Computed values

WMoS3Se (Pmc2_1), two-dimensional crystal, 2 layers; HISS+SOC; calculated bandgap: 1.70 eV
A15 Mo3Ge, neutral Ge vacancy (VGe), 32-atom cell, Ge-rich; DFT-LDA (remark: doubtful: it includes the strain energy of another functional's geometry); defect formation energy: 3.20 eV
Nb3Au (P4/mmm); HSE; average DOS within approximately ±0.2 eV of the Fermi level: 0.711 states/eV per atom; mean Fermi velocity ⟨v_F⟩: 4.801 10⁵ m/s
NiAuSn2 (Pmmn), (100) surface, 3.8 Å film; GGA-PBEsol; average DOS within approximately ±0.2 eV of the Fermi level: 0.680 states/eV per atom
La2Se3S (Imm2); MACE-MPA-0+D3(BJ) (machine-learned potential); G_H: 21.70 GPa; isotropic Young's modulus in the Voigt–Reuss–Hill (VRH) scheme: 56.89 GPa; Γ-point frequency of the computational cell's topmost phonon branch: 356.6 cm-1; mixing enthalpy with respect to Immm LaSe2 and Immm LaS2: 40.26 meV atom⁻¹; ν_H: 0.311; longitudinal acoustic velocity (polycrystalline average): 3.801 km/s
Zr2InN (P63/mmc), Al substituting for In, 1 in 8; DFT-LDA; average DOS within approximately ±0.4 eV of the Fermi level: 0.396 states/eV per atom
YMo2Si2C (P4/mmm), neutral Y interstitial (Y_i), 48-atom cell, from the pure elements; HSE (remark: doubtful: it includes the strain energy of another functional's geometry); defect formation energy: 4.80 eV
Sn3PtS7Te (R3m), Cr dopant on a Pt site (CrPt), 1 in 4; SevenNet-0 (machine-learned potential); substitutional energy: -1.15 eV